At the r²SCAN level, AgIrS2 (R-3m) shows a volume of 19.6 Å³/atom.
According to the study of a defect (r2SCAN, against HSE06's band edges), a phosphorus dopant on a sulfur site (PS) in Al2 C1 S1 (I-42d, no. 122) has a defect formation energy E_f (EF at midgap, most favorable chemical potentials) of 1.47 eV.
At the r²SCAN level, the (11-20) facet of cadmium gallium oxide (CdGa10O16) (R3m, no. 160) shows an E_surf of 1.43 J m-2.
At the r²SCAN level, titanium tin ruthenium oxide (Ti16Sn3RuO40) (P1, no. 1) shows a calculated density of 4.82 g/cm^3, a decomposition energy ΔEd (compound minus competing phases) of 32 meV atom⁻¹ and a cohesive energy of the solid of 6.38 eV/atom.
According to r2SCAN+rVV10, the (012) facet of barium zinc antimonide (BaZn2Sb2) (Pnma, no. 62) has an E_surf of 0.68 J m-2.
At the the study of a defect (r2SCAN, against HSE06's band edges) level, a lithium interstitial defect (Li_i) in Ga3 Ge2 O14 Sb1 Sr3 (P321, no. 150) shows a defect formation energy E_f (EF at midgap, most favorable chemical potentials) of 0.14 eV and an interstitial formation energy at mid-gap (elemental reference) of -1.98 eV.
At the r²SCAN level, scandium aluminum boride (ScAl2B6) (Pbam, no. 55) shows a mean specific surface energy of the Wulff polyhedron of 1.872 J m-2, an area fraction of the dominant facet family in the Wulff shape of 41 %, an equilibrium morphology flatness of 1.2, an elongation of the equilibrium morphology of 1.14, a sphericity Ψ of the equilibrium particle shape of 0.91 and an E_f of a 5 nm nanoparticle of -0.221 eV/atom.
At the r²SCAN level, YZrGe (I4/mmm) shows a rigidity modulus of 44 GPa and a modulus of elasticity in tension of 111 GPa.